{"compound": "amorphous GaZnO_x (Ga/Zn = 1/2)", "system": "O atom (bonded to 2 Ga and 1 Zn; 2.57 Å from the defect) at interstitial H (charge -1; as H on metal; nearest metals Zn at 1.7 Å, Zn at 1.7 Å, Zn at 2.6 Å, Ga at 2.7 Å and Zn at 2.7 Å)", "method": "r²SCAN", "remark": "such values missed their lab check; a learned potential made the glass; usually not the lowest form at this charge", "¹⁷O QCC (C_Q) [MHz]": 5.80, "quadrupole asymmetry parameter η": 0.88}
{"compound": "hydroxylated α-cristobalite SiO2(101) (single silanols, 4.9 OH/nm²)", "system": "band of the antisymmetric Hf-Cl stretch of Cl bonded to Hf (mixed with the skeletal bend at Si bonded to four O; 2 modes per cell) at the reacting site after the step Si-O-H* + HfCl4 → Si-O-HfCl3* + HCl (earlier: SiCl4 binds at O-H and loses Cl as HCl, then H2O replaces the grafted group's Cl with OH, releasing HCl (three times)), A_cell = 1.6 nm²", "method": "r2SCAN+rVV10", "remark": "not checked against measurements; the product may have lower forms; less sure, as it couples to atoms that were held", "IIR per cell (E ⊥ surface) [km/mol]": 2.9}
{"compound": "diffusion of the pair of substitutional Si and a vacancy on Al sites along the coincidence interface of Al-terminated θ-CuAl2(001) with O-terminated α-quartz SiO2(0001)", "system": "surface cell ratio 3:5, misorientation 15°, ε1 = 3.5% and ε2 = -0.4% in SiO2", "method": "PBEsol", "remark": "the same calculation in r2SCAN missed its lab check; an idealized interface; a path might leave an antisite behind; may depend on the cell's width", "activation energy for migration along [010] [eV]": 1.85, "activation energy for migration along [-100] [eV]": 1.85, "lowest activation energy for migration along the boundary minus that in the bulk [eV]": 1.07, "migration barrier in the easiest direction minus the bulk's, plus the segregation energy [eV]": -0.45}
{"compound": "a-In–Ga–Zn–O with cation ratio In:Ga:Zn = 5:1:3", "system": "O atom (neighbours Ga at 1.80 Å (which has 4 O), In at 2.18 Å (6 O), In at 2.19 Å (6 O)), sample 6, generated by quenching, no defect introduced, smeared by 1 eV, energy axis anchored to the peak position measured for ZnO", "method": "r2SCAN with half a core hole", "remark": "such values missed their lab check; a learned potential made the glass", "O K-edge absorption onset at a cross section of 0.25 Mb [eV]": 531.79, "centroid energy of the O K-edge absorption spectrum between 528 and 548 eV [eV]": 538.29, "O K-edge XAS peak position (1st of 2 peaks) [eV]": 534.5, "O K-edge absorption peak energy (2nd of 2 peaks) [eV]": 537.7}
{"compound": "Rh atom dissolved interstitially in amorphous Y2Si2O7", "system": "charge q = 0, average of all cells", "method": "HSE06 on r2SCAN geometries", "remark": "not checked against measurements; a learned potential made the glass; a lower path may be missing", "Em (10 Å, from lowest-energy site) [eV]": 1.46}
{"compound": "second transition state in the aqueous cleavage of the Si-O bond of Si(OSiH3)(CH3)2-OSiH3 (a cluster model of a low-k organosilicate) by HF with HCl", "system": "3 further explicit waters, etchant at 1 mol/L, its parts already together, associative path; at this point: Si-O breaks", "method": "B3LYP-D4/C-PCM", "length of the Si–O bond to the leaving group [Å]": 2.303, "absolute value of the imaginary frequency [cm⁻¹]": 64}
{"compound": "reaction Ni(tmeda)Cl2* → Ni(CH3N(CH2)CH2CH2N(CH3)CH3)Cl2* + H* on Al/Ni-terminated NiAl(110) precovered with 7.3 CH3 per nm²", "system": "1.64 nm² cell, tmeda: tetramethylethylenediamine", "method": "harmonic transition-state theory on r2SCAN+rVV10//rev-vdW-DF2", "remark": "the same calculation in rev-vdW-DF2 missed its lab check on clean surfaces' barriers; may be too fast, as any rise to the separated fragments isn't counted; may be bound too weakly, as this method favours another spin; further bonds break past the saddle", "log₁₀ of the forward rate constant kf (s⁻¹) at 200 °C": -0.7, "log₁₀ of the forward rate constant kf (s⁻¹) at 300 °C": 1.7, "log₁₀ of the forward rate constant kf (s⁻¹) at 400 °C": 3.5}
{"compound": "α-alumina", "system": "Cd_Al defect, Q = +1, S = 1, ~C3", "method": "DD-PBE0 on HSE06 geometries", "total net spin on aluminum atoms [electrons]": -0.04, "total net spin on cadmium atoms [electrons]": 0.23, "total net spin on oxygen atoms [electrons]": 1.80}
{"compound": "the aqueous equilibrium [In(H2O)6]³⁺ + C6H18N4 ⇌ [In(C6H18N4)(H2O)2]³⁺ + 4 H2O", "system": "ligand, in any protonation state: triethylenetetramine", "method": "ωB97M-V/SMD//B3LYP-D4 with 12 explicit outer waters", "remark": "this method missed its lab check; the method's mean absolute error on like measurements is 2.5 log units", "log K for binding at 25 °C": 21.7, "standard Gibbs free energy change for the reaction at 25 °C [kJ/mol]": -124.0}
{"compound": "cubic silicon", "space_group": "Fd-3m, no. 227", "system": "Ga on Si's site at the perfect screw dislocation, Burgers vector 1/2⟨110⟩, line along ⟨110⟩, core structure: glide set, reconstructed with a double period, one defect per 15.4 Å of line", "method": "HSE06 on r2SCAN geometries", "remark": "the same calculation in r2SCAN missed its lab check", "defect–dislocation interaction energy, attraction counted as positive, Fermi energy 0.22 eV above the valence band edge [eV]": 0.28, "defect–dislocation interaction energy, attraction counted as positive, Fermi energy 0.95 eV above the valence band edge [eV]": 0.27}
{"compound": "Al(CH3)3I* → Al(CH3)2I* + CH3* on the Al/Cu-terminated η2-CuAl(001) surface, indexed with b < c < a", "method": "RPBE//rev-vdW-DF2", "remark": "this method puts whole depositions too far uphill", "reaction energy for separately adsorbed reactants and products [eV]": -0.60}
{"compound": "CH3O adsorbed on Mo(110) with a precoverage of 1.7 C6H6 nm⁻²", "system": "lateral cell area: 1.75 nm²", "method": "rev-vdW-DF2", "remark": "this method missed its lab check on clean surfaces; the clean surface's cell may differ in width", "change in adsorption energy relative to the clean surface (positive = weaker binding) [eV]": 0.13}
{"compound": "cubic rhodium", "space_group": "Fm-3m, no. 225", "system": "cleavage through a sheet of Y on Rh sites in the (111) plane, 4.0 Y atoms/nm² (1 per 4 primitive surface cells), charge-neutral supercell, cleaved between atomic layers 2.19 Å apart", "method": "r²SCAN", "remark": "not checked against measurements; r2SCAN probably overstates the clean faces' magnetism", "change in unrelaxed cleavage energy per Y atom with respect to the pristine crystal [eV]": -0.69, "theoretical cohesive strength for rigid-block separation [GPa]": 29.1, "relative change in cohesive strength (peak traction) vs. the pure crystal [%]": -15.8}
{"compound": "bare Ir(111) surface", "system": "ordered monolayer of the amine C18H39N (R-NH2 → RNH2*, R = octadecyl), coverage 4.49 molecules nm⁻², 2 per surface cell", "method": "rev-vdW-DF2", "remark": "not checked against measurements; a thicker slab probably binds a little more strongly", "ΔE_rxn per molecule (vs uncoated surface + gas, negative if favourable) [eV]": -2.54, "grafting energy per unit area from the vapour onto the ungrafted surface (negative = favourable) [eV/nm²]": -11.4}
{"compound": "reaction Ti(N(CH3)2)2Cl2* → Ti(N(CH3)2)Cl2* + N(CH3)2* on Si-terminated C49-TiSi2(021) (axes a < c < b)", "method": "rev-vdW-DF2", "remark": "this method missed its lab check", "activation barrier relative to the adsorbed reactant [eV]": 0.43, "transition-state energy relative to the gas-phase reactant [eV]": -1.26}
{"compound": "tetragonal hafnium silicate", "space_group": "I41/amd, no. 141", "system": "N_O–N_O pair, charge +1, spin 1/2, about C1 symmetry, nucleus: Si with 3 O at 1.62 Å and 1 N at 1.76 Å, 2.56 Å from the atom with the most spin", "method": "DD-PBE0 on HSE06 geometries", "remark": "a lower, rearranged state exists", "Voronoi spin population of the atom [electrons]": 0.026}